First-principles data

| crystal | system | functional | remark | oxygen-17 quadrupolar coupling C_Q [MHz] |
|---|---|---|---|---|
| low-density a-InGaZnO4 (ρ = 4.75 g/cm³) | O atom (bonded to 1 In and 2 Ga at 1.84 to 2.09 Å), defect-free, quenched sample 7 | HSE06 on r2SCAN geometries | such values missed their lab check; a learned potential made the glass | 4.54 |